Relaxed structures from a DFT study of interstitial Li at the As core of the 90° Shockley partial in GaAs (F-43m)

They can include metastable forms and reference structures, such as a clean host or a free molecule. Learned potentials proposed many of the starting structures, and made any amorphous part.

The defect in the dipole's cell (As288Ga288Li, charge +3), relaxed in r2SCAN:
577
Lattice="19.6274 -19.6999 0.0151 21.968 19.6999 -0.0305 0 0 16.0337" pbc="T T T"
As 15.687 -13.533 0.01
As 22.627 -13.538 0.006
Ga 18.008 -12.709 0.01
As 10.988 -10.255 0.024
As 17.974 -10.251 0.008
Ga 20.293 -9.435 0.005
As 20.326 -6.977 0.006
As 27.203 -6.994 0.002
Ga 22.643 -6.157 0.003
Ga 29.507 -6.208 0.02
Ga 8.604 -6.127 0.017
Ga 15.708 -6.147 0.002
As 8.513 -3.666 0.018
As 15.828 -3.689 0
As 22.761 -3.696 0.001
As 29.564 -3.75 0.014
Ga 3.817 -2.873 0.01
Ga 18.188 -2.875 0.004
Ga 25.081 -2.874 -0.005
As 18.521 -0.428 0.003
Ga 1.118 0.421 0.007
As 35.456 2.822 0.004
As 21.138 2.87 -0.003
As 14.353 2.998 -0.003
Ga 23.467 3.704 0.003
Ga 37.767 3.71 -0.014
Ga 16.643 3.752 -0.002
As 30.612 6.098 0.043
As 16.709 6.185 0.007
As 23.57 6.16 -0.001
Ga 19.002 6.994 0
Ga 32.951 6.96 0.004
As 12.135 9.409 -0.009
As 19.023 9.438 0.003
As 25.949 9.449 -0.001
Ga 14.431 10.204 0.028
Ga 21.317 10.268 -0.004
Ga 28.278 10.263 0.018
As 21.283 12.722 -0.01
As 28.252 12.726 -0.006
Ga 16.69 13.461 -0.009
Ga 23.585 13.544 -0.013
As 23.478 16 -0.024
Ga 18.853 16.796 -0.022
As 3.47 -0.419 0.059
Ga 7.899 0.423 0.07
Ga 30.592 3.613 0.093
Ga 25.88 6.998 0.057
As 14.406 12.642 0.069
Ga 31.875 -3.024 0.216
Ga 13.9 0.616 0.247
As 32.435 -0.633 0.726
Ga 11.625 0.615 1.336
As 34.73 -0.622 1.739
Ga 12.182 -6.065 1.948
As 12.239 -3.578 1.863
As 28.79 -0.484 1.949
Ga 24.32 0.421 1.934
As 10.968 2.932 1.905
As 16.991 -16.818 2.008
Ga 19.294 -15.982 2.011
As 19.175 -13.533 2.01
As 26.047 -13.505 1.991
Ga 14.48 -12.745 2.015
Ga 21.479 -12.712 2.007
As 14.473 -10.264 2.01
As 21.443 -10.259 2.006
As 28.309 -10.26 1.993
Ga 30.617 -9.511 2.004
Ga 9.823 -9.395 2.031
Ga 16.808 -9.437 2.014
Ga 23.744 -9.435 2.007
As 30.608 -7.085 2.009
As 16.844 -6.968 2.019
As 23.77 -6.984 2.006
As 9.833 -6.905 2.016
Ga 19.181 -6.157 2.012
Ga 26.075 -6.181 2.002
As 5.027 -3.675 2.023
As 19.305 -3.696 2.018
As 26.165 -3.723 1.999
Ga 35.109 -3.042 2.008
Ga 21.642 -2.865 2.003
Ga 28.469 -2.943 2.014
Ga 14.676 -2.827 1.984
As 21.965 -0.415 1.983
Ga 17.483 0.426 2.023
Ga 39.284 0.432 1.966
As 4.241 2.873 1.998
As 17.713 2.875 2.005
As 24.633 2.868 1.99
Ga 34.163 3.571 2.007
Ga 20.02 3.703 2.004
Ga 27.003 3.663 2.005
Ga 6.493 3.761 1.962
Ga 13.214 3.822 1.979
As 27.093 6.133 2.009
As 34.108 6.07 1.995
As 13.27 6.237 2.007
As 20.125 6.156 2.004
Ga 29.439 6.947 2.046
Ga 8.704 7.011 1.952
Ga 15.576 6.984 2.012
Ga 22.429 6.992 2.007
As 15.581 9.418 2.027
As 22.471 9.448 2.001
As 29.467 9.431 2.016
Ga 17.871 10.24 2.009
Ga 24.782 10.275 2.005
As 17.834 12.687 2.007
As 24.763 12.734 1.994
Ga 20.118 13.524 1.995
Ga 27.081 13.563 2.001
As 20.009 15.978 1.982
Ga 22.29 16.814 1.978
As 21.978 19.272 1.976
Ga 32.892 -6.307 2.116
Ga 7.348 -2.812 2.061
As 15.179 -0.408 2.067
Ga 4.641 0.43 2.056
As 31.713 2.766 2.141
As 32.857 -3.876 2.24
As 7.03 -0.356 2.199
Ga 31.035 0.39 2.453
As 11.759 -0.372 3.672
Ga 11.175 -2.772 3.919
As 38.086 -0.431 3.909
Ga 27.641 0.398 3.901
Ga 35.699 0.412 3.875
Ga 9.861 3.809 3.937
As 9.848 6.235 3.95
As 20.444 -16.824 4.015
Ga 22.732 -15.987 4.015
As 15.683 -13.544 4.013
As 22.62 -13.542 4.012
Ga 18.005 -12.718 4.012
Ga 24.91 -12.72 4.008
As 10.988 -10.266 4.025
As 17.976 -10.26 4.013
As 24.867 -10.277 4.009
Ga 27.162 -9.481 4.001
Ga 13.312 -9.394 4.005
Ga 20.295 -9.442 4.011
As 20.33 -6.985 4.011
As 27.16 -7.049 4.007
As 13.329 -6.905 3.985
Ga 29.469 -6.342 4.013
Ga 22.643 -6.159 4.008
Ga 15.686 -6.118 4.02
Ga 8.676 -6.02 4.026
As 29.461 -3.926 4.001
As 36.241 -3.77 4.031
As 22.758 -3.702 4.004
As 15.778 -3.649 4.031
As 8.698 -3.51 4.028
Ga 3.791 -2.885 4.016
Ga 18.16 -2.856 4.017
Ga 25.073 -2.884 3.999
As 3.458 -0.429 4.015
As 25.342 -0.428 3.972
Ga 1.134 0.426 3.992
Ga 20.862 0.422 4.015
As 28.151 2.822 4.024
As 14.292 2.881 3.966
As 21.15 2.871 4.002
As 35.423 2.855 3.993
As 7.578 2.989 3.987
Ga 16.588 3.694 4.005
Ga 23.481 3.703 3.995
Ga 37.762 3.699 3.975
As 16.682 6.144 4.015
As 23.593 6.164 4
Ga 32.947 6.942 4.006
Ga 12.139 7.019 4.008
Ga 18.982 6.966 4.007
Ga 25.919 6.991 4.001
As 12.13 9.443 4.012
As 19.012 9.416 4.008
As 25.97 9.458 4
Ga 14.44 10.193 4.04
Ga 21.307 10.254 4.004
Ga 28.3 10.298 4.009
As 21.274 12.708 3.999
As 28.308 12.781 3.998
Ga 16.69 13.479 4.019
Ga 23.574 13.533 3.995
As 23.461 15.987 3.985
Ga 18.855 16.816 3.978
As 18.506 -0.41 4.064
Ga 14.062 0.419 4.061
Ga 30.572 3.608 4.133
As 30.601 6.094 4.071
As 14.424 12.621 4.079
Ga 31.67 -3.051 4.243
Ga 8.054 0.606 4.261
As 31.154 -0.644 4.771
Ga 10.325 0.609 5.356
As 28.848 -0.632 5.757
As 34.783 -0.484 5.923
Ga 39.256 0.421 5.923
As 10.947 2.927 5.918
As 16.967 -16.826 6.013
Ga 19.278 -15.993 6.017
As 19.165 -13.541 6.02
As 26.047 -13.504 6.025
Ga 14.517 -12.703 6.016
Ga 21.471 -12.722 6.019
As 21.434 -10.268 6.018
As 28.311 -10.26 6.005
As 14.491 -10.237 6.005
Ga 30.612 -9.487 6.033
Ga 9.824 -9.399 6.026
Ga 16.823 -9.426 6.014
Ga 23.735 -9.446 6.011
As 30.606 -7.058 6.04
As 16.857 -6.966 6.011
As 23.756 -6.998 6.014
As 9.833 -6.909 6.027
Ga 19.191 -6.155 6.013
Ga 26.061 -6.211 6.012
Ga 12.18 -6.065 6.008
As 26.126 -3.764 6.011
As 5.006 -3.701 6.013
As 19.313 -3.698 6.01
As 12.231 -3.574 6.005
Ga 28.425 -3.038 5.985
Ga 21.649 -2.869 6.009
Ga 35.082 -2.949 6.017
Ga 7.319 -2.835 6.013
As 21.972 -0.42 6.014
Ga 4.489 0.433 6.038
Ga 24.294 0.432 5.993
As 4.238 2.884 6.006
As 17.697 2.866 6.013
As 24.616 2.878 6.005
Ga 13.237 3.726 5.976
Ga 20.014 3.691 6.004
Ga 26.97 3.691 5.994
Ga 34.243 3.687 6.034
Ga 6.503 3.761 6.018
As 20.121 6.149 6.01
As 34.163 6.149 6.006
As 13.258 6.168 5.997
As 27.082 6.153 6.004
Ga 8.71 7.005 5.97
Ga 15.557 6.964 6.02
Ga 22.428 6.981 5.999
Ga 29.424 6.976 6.039
As 15.576 9.402 6.04
As 22.468 9.438 6.005
As 29.461 9.449 6.018
Ga 17.869 10.222 6.012
Ga 24.78 10.262 5.998
As 17.841 12.667 6.01
As 24.755 12.72 5.997
Ga 20.118 13.529 6.001
Ga 27.071 13.542 5.994
As 20.01 15.987 5.987
Ga 22.291 16.823 5.987
As 21.984 19.283 5.959
Ga 32.901 -6.296 6.093
Ga 14.642 -2.797 6.058
As 6.785 -0.415 6.098
Ga 17.331 0.424 6.067
As 31.914 2.82 6.149
As 32.87 -3.861 6.172
As 14.934 -0.345 6.196
Ga 32.556 0.436 6.457
As 10.192 -0.402 7.678
Ga 10.832 -2.798 7.92
As 25.499 -0.428 7.933
Ga 27.893 0.403 7.887
Ga 35.938 0.386 7.878
Ga 9.874 3.778 7.935
As 20.439 -16.825 8.022
Ga 22.729 -15.99 8.025
As 15.687 -13.533 8.023
As 22.627 -13.538 8.022
Ga 18.008 -12.709 8.026
Ga 24.908 -12.679 8.017
As 10.989 -10.254 8.033
As 17.974 -10.25 8.024
As 24.881 -10.238 8.017
Ga 13.324 -9.419 8.013
Ga 20.293 -9.435 8.022
Ga 27.184 -9.441 8.009
As 20.326 -6.976 8.022
As 27.203 -6.994 8.018
As 13.359 -6.946 7.992
Ga 22.643 -6.157 8.019
Ga 29.507 -6.208 8.037
Ga 8.604 -6.127 8.03
Ga 15.708 -6.147 8.018
As 36.231 -3.797 8.004
As 8.513 -3.666 8.034
As 15.829 -3.689 8.016
As 22.761 -3.696 8.017
As 29.564 -3.749 8.028
Ga 3.817 -2.873 8.027
Ga 18.188 -2.875 8.02
Ga 25.081 -2.873 8.009
As 18.521 -0.428 8.018
As 38.236 -0.44 7.961
Ga 1.118 0.421 8.024
Ga 20.846 0.422 8
As 28.192 2.844 7.968
As 35.455 2.822 8.014
As 7.628 2.887 8.002
As 21.138 2.87 8.012
As 14.353 2.998 8.014
Ga 23.468 3.704 8.001
Ga 37.767 3.711 8.001
Ga 16.643 3.752 8.014
As 30.615 6.098 8.03
As 9.841 6.206 7.969
As 16.708 6.185 8.024
As 23.57 6.16 8.013
Ga 12.14 6.981 7.999
Ga 19.002 6.994 8.014
Ga 25.879 6.998 7.963
Ga 32.953 6.96 8.007
As 12.135 9.409 8.008
As 19.023 9.438 8.02
As 25.948 9.449 8.013
Ga 14.431 10.203 8.045
Ga 21.318 10.268 8.008
Ga 28.277 10.264 8.016
As 21.283 12.722 8.006
As 28.252 12.727 8.008
Ga 16.69 13.461 8.007
Ga 23.584 13.544 8.002
As 23.478 16 7.992
Ga 18.853 16.796 7.994
As 3.47 -0.419 8.076
Ga 7.899 0.423 8.087
Ga 30.595 3.612 8.098
As 14.406 12.641 8.086
Ga 31.875 -3.025 8.232
Ga 13.9 0.616 8.264
As 32.437 -0.633 8.739
Ga 11.625 0.615 9.352
As 34.731 -0.622 9.755
As 12.24 -3.577 9.88
Ga 24.316 0.414 9.939
As 10.968 2.932 9.922
As 16.991 -16.818 10.024
Ga 19.295 -15.983 10.028
As 19.175 -13.533 10.026
As 26.046 -13.505 10.007
Ga 14.487 -12.744 10.029
Ga 21.479 -12.712 10.024
As 14.473 -10.263 10.025
As 21.442 -10.259 10.023
As 28.308 -10.26 10.01
Ga 30.617 -9.511 10.021
Ga 9.83 -9.39 10.038
Ga 16.809 -9.436 10.03
Ga 23.744 -9.436 10.024
As 30.608 -7.085 10.026
As 16.845 -6.968 10.036
As 23.77 -6.984 10.022
As 9.834 -6.902 10.032
Ga 19.181 -6.157 10.028
Ga 26.075 -6.182 10.019
Ga 12.184 -6.063 9.963
As 5.027 -3.676 10.04
As 19.304 -3.696 10.034
As 26.164 -3.724 10.014
Ga 35.109 -3.042 10.024
Ga 21.641 -2.866 10.018
Ga 28.47 -2.949 10.029
Ga 14.677 -2.826 10
As 28.795 -0.486 9.955
As 21.962 -0.416 9.998
Ga 17.484 0.426 10.039
Ga 39.285 0.431 9.981
As 4.241 2.872 10.014
As 17.714 2.876 10.021
As 24.621 2.864 10.001
Ga 26.989 3.628 9.976
Ga 34.175 3.566 10.021
Ga 20.021 3.703 10.018
Ga 6.492 3.761 9.979
Ga 13.215 3.822 9.996
As 27.07 6.148 9.979
As 34.114 6.068 9.999
As 13.27 6.237 10.024
As 20.124 6.156 10.019
Ga 8.704 7.011 9.969
Ga 15.576 6.984 10.029
Ga 22.426 6.995 10.016
Ga 29.464 6.976 10.012
As 15.581 9.418 10.044
As 22.469 9.449 10.016
As 29.468 9.447 10.027
Ga 17.871 10.24 10.025
Ga 24.779 10.276 10.014
As 17.834 12.687 10.023
As 24.762 12.734 10.01
Ga 20.118 13.524 10.012
Ga 27.081 13.562 10.015
As 20.01 15.977 9.998
Ga 22.29 16.814 9.994
As 21.978 19.271 9.993
Ga 32.893 -6.308 10.132
Ga 7.348 -2.812 10.077
As 15.18 -0.407 10.083
Ga 4.641 0.429 10.073
As 31.724 2.758 10.144
As 7.03 -0.357 10.216
As 32.857 -3.877 10.256
Ga 31.04 0.383 10.469
As 11.76 -0.372 11.689
Ga 11.176 -2.772 11.936
As 38.088 -0.432 11.925
Ga 27.629 0.329 11.915
Ga 35.702 0.409 11.891
As 20.444 -16.824 12.031
Ga 22.732 -15.987 12.032
As 15.683 -13.545 12.03
As 22.62 -13.542 12.029
Ga 18.007 -12.718 12.029
Ga 24.91 -12.72 12.025
As 10.989 -10.253 12.042
As 17.976 -10.261 12.03
As 24.867 -10.277 12.026
Ga 27.162 -9.482 12.018
Ga 13.32 -9.389 12.022
Ga 20.294 -9.443 12.028
As 20.329 -6.986 12.028
As 27.159 -7.049 12.024
As 13.33 -6.902 12.002
Ga 29.469 -6.343 12.03
Ga 22.642 -6.161 12.025
Ga 15.688 -6.116 12.037
Ga 8.677 -6.02 12.043
As 29.461 -3.926 12.019
As 36.241 -3.771 12.047
As 22.754 -3.705 12.021
As 15.779 -3.648 12.048
As 8.698 -3.51 12.045
Ga 3.791 -2.886 12.033
Ga 18.16 -2.856 12.034
Ga 25.069 -2.893 12.016
As 3.459 -0.429 12.032
As 25.321 -0.434 11.988
Ga 1.134 0.425 12.009
Ga 20.862 0.421 12.032
As 28.157 2.776 12.047
As 14.293 2.881 11.983
As 21.149 2.871 12.019
As 35.429 2.852 12.009
As 7.578 2.989 12.004
Ga 16.59 3.694 12.022
Ga 23.479 3.7 12.011
Ga 37.767 3.699 11.992
Ga 9.861 3.809 11.954
Li 28.239 5.297 12.029
As 16.683 6.144 12.032
As 9.848 6.234 11.966
As 23.578 6.162 12.016
Ga 12.14 7.019 12.025
Ga 18.982 6.967 12.024
Ga 25.883 7.016 12.015
Ga 33.011 6.966 12.02
As 12.13 9.442 12.029
As 19.011 9.416 12.024
As 25.967 9.471 12.017
Ga 21.306 10.255 12.021
Ga 28.302 10.301 12.027
As 21.274 12.709 12.016
As 28.308 12.782 12.014
Ga 16.691 13.478 12.035
Ga 23.574 13.532 12.012
As 23.461 15.987 12.001
Ga 18.856 16.815 11.995
As 18.506 -0.409 12.081
Ga 14.062 0.419 12.077
As 30.638 6.106 12.092
Ga 14.44 10.192 12.056
As 14.425 12.62 12.096
Ga 30.633 3.572 12.161
Ga 31.672 -3.054 12.259
Ga 8.054 0.606 12.278
As 31.155 -0.646 12.787
Ga 10.325 0.609 13.372
As 28.854 -0.632 13.786
As 34.788 -0.487 13.94
Ga 39.256 0.42 13.941
As 10.947 2.927 13.934
As 16.968 -16.826 14.031
Ga 19.279 -15.993 14.034
As 19.165 -13.541 14.037
As 26.047 -13.504 14.041
Ga 14.523 -12.702 14.036
Ga 21.471 -12.722 14.036
As 21.434 -10.268 14.035
As 28.311 -10.26 14.022
As 14.492 -10.236 14.024
Ga 30.612 -9.487 14.05
Ga 16.824 -9.426 14.032
Ga 23.735 -9.447 14.028
As 16.857 -6.966 14.028
As 23.756 -6.998 14.031
As 9.834 -6.908 14.045
Ga 19.191 -6.155 14.03
Ga 26.061 -6.211 14.03
Ga 12.181 -6.064 14.027
As 26.126 -3.763 14.029
As 5.006 -3.702 14.03
As 19.312 -3.698 14.027
As 12.231 -3.573 14.023
Ga 28.426 -3.041 14.005
Ga 35.084 -2.952 14.034
Ga 21.648 -2.871 14.028
Ga 7.319 -2.835 14.031
As 21.968 -0.421 14.033
Ga 24.29 0.426 14.02
As 4.238 2.883 14.023
As 17.698 2.866 14.029
As 24.602 2.874 14.027
Ga 13.237 3.726 13.993
Ga 20.016 3.691 14.023
Ga 6.503 3.761 14.035
As 20.12 6.149 14.027
As 34.167 6.147 14.035
As 13.259 6.168 14.014
Ga 8.709 7.005 13.987
Ga 15.557 6.964 14.037
Ga 22.426 6.985 14.024
As 22.466 9.439 14.024
As 29.461 9.46 14.041
Ga 17.869 10.222 14.03
Ga 24.777 10.263 14.024
As 17.841 12.666 14.027
As 24.755 12.72 14.015
Ga 20.118 13.529 14.018
Ga 27.072 13.541 14.014
As 20.01 15.986 14.004
Ga 22.292 16.823 14.004
As 21.984 19.282 13.976
Ga 9.829 -9.397 14.053
As 30.606 -7.058 14.057
Ga 32.901 -6.296 14.11
Ga 14.643 -2.797 14.075
As 6.785 -0.416 14.115
Ga 4.489 0.433 14.055
Ga 17.332 0.425 14.084
Ga 26.953 3.659 14.056
Ga 34.257 3.684 14.053
As 27.054 6.169 14.064
Ga 29.444 6.996 14.101
As 15.576 9.402 14.057
As 32.87 -3.861 14.19
As 14.935 -0.344 14.213
As 31.929 2.815 14.187
Ga 32.561 0.425 14.477
As 10.193 -0.402 15.695
Ga 10.832 -2.798 15.937
Ga 27.889 0.404 15.92
Ga 35.939 0.386 15.897
As 20.439 -16.825 16.039
Ga 22.729 -15.99 16.042
Ga 24.908 -12.679 16.034
As 24.881 -10.238 16.034
Ga 13.323 -9.42 16.033
Ga 27.184 -9.441 16.026
As 13.359 -6.946 16.01
As 36.232 -3.798 16.022
As 25.498 -0.429 15.956
As 38.236 -0.44 15.979
Ga 20.845 0.422 16.021
As 28.19 2.844 16.014
As 7.628 2.888 16.018
Ga 9.874 3.778 15.952
As 9.841 6.206 15.985
Ga 12.14 6.981 16.015
